First-principles data

1. Mn5Ti(PO4)6 [P21]: r2SCAN+U bulk elastic modulus 49 GPa
2. AuRh₃Mg₄ [R3̄m, #166]: r2SCAN meta-GGA bulk elastic modulus 122 GPa
3. Ba₆N₃Br₂F [P3̄m1, #164]: r2SCAN meta-GGA bulk elastic modulus 45 GPa
4. Ni₃B [Pnma, #62]: r2SCAN meta-GGA bulk elastic modulus 251 GPa
5. Fe3PtN [Pm-3m]: r2SCAN meta-GGA bulk elastic modulus 217 GPa
6. AlMn₄V₃ [Pmmm, #47]: r2SCAN meta-GGA bulk elastic modulus 99 GPa
7. Mn3Fe26 [R3m]: r2SCAN meta-GGA bulk elastic modulus 149 GPa
8. Cd4ZnS5 [I-4]: r2SCAN+rVV10 bulk elastic modulus 66 GPa
9. Li3Cu2O4 [C2/m]: r2SCAN meta-GGA bulk elastic modulus 73 GPa
10. In₄Co [Im3̄m, #229]: r2SCAN meta-GGA bulk elastic modulus 62 GPa
11. LiMnO₄·3H₂O [P6₃mc, #186]: r2SCAN meta-GGA bulk elastic modulus 24 GPa
12. Sc2Co [I4/mcm]: r2SCAN meta-GGA bulk elastic modulus 75 GPa